Computed values

Within rev-vdW-DF2 with HSE06 band edges, an In-on-Hf substitution in 1T-HfS2 in No. 164 (atoms exchanged with reservoirs of the pure elements) (remark: not checked against measurements) is found to have an E_form (EF at midgap) of 4.04 eV and a ground-state defect charge for EF − EV = Eg/2 of -1 e.
An O atom (bonded to 1 In and 2 Ga; 3.54 Å from the defect) at an O vacancy (charge +2; the missing O was bonded to 1 Ga and 2 Zn; nearest metals Zn at 2.3 Å, Ga at 2.3 Å, Ga at 3.0 Å, Zn at 3.2 Å and Ga at 3.8 Å) in low-density amorphous InGaZnO4 (5.53 g/cm³) was studied in DFT-r2SCAN (remark: such values missed their lab check; a learned potential made the glass; includes a lasting rearrangement of the glass), where its NQCC C_Q for ¹⁷O equals 5.05 MHz and its asymmetry ηQ of the quadrupole coupling tensor equals 0.14.